Simulation summary

## BaIr4B4 (space group No. 86)
DFT-r2SCAN results
magnetization M: 0.00 μB/atom

## CrSCl (space group No. 109)
DFT-PBE results
magnetization M: 1.00 μB/atom

## Na2Al2As2O (space group P-6m2)
DFT-r2SCAN results
magnetization M: 0.00 μB/atom

## Fe2Cr3S6 (space group R-3)
DFT-PBE results
magnetization M: 0.18 μB/atom